First-principles data

TcSO6F (P21/c, no. 14) by r2SCAN+rVV10 => in-plane electron effective mass 15 m₀, n-type DOS effective mass 18 m₀, effective density of states at the conduction band edge at room temperature 1.9e+21 cm⁻³, E_CB2 − E_CB1 0.00 eV, effective mass of holes 9.9 m₀, in-plane m_h* 7.0 m₀
YIrB4 (Cmmm) by r2SCAN => D(E_F) 0.18 per eV per atom
Rh2Ni6Co (C2/m, no. 12) by r2SCAN => bulk modulus B 224 GPa
C8H18I4Si2 (P-1, no. 2) by r2SCAN+rVV10 => calculated energy band gap 3.24 eV
AuYb (Pnma, no. 62) by r2SCAN => ΔE_f -0.95 eV atom⁻¹
BiPtBa (C2/m, no. 12) by r2SCAN+rVV10 => mean ε2 over 800–2500 nm (interband only, no Drude term) 13
Pt8Mg2Sb (P4/mmm, no. 123) by r2SCAN => absorption cross section per unit volume of a small sphere in water from 400 to 700 nm 12 μm²/μm³, absorption cross section per unit volume of a small sphere in water from 700 to 1350 nm 2.9 μm²/μm³
Sr3FeTa2O9 (C2/m) by r2SCAN+U => magnitude of the Fe spin magnetic moment with spin-orbit coupling 3.46 Bohr magnetons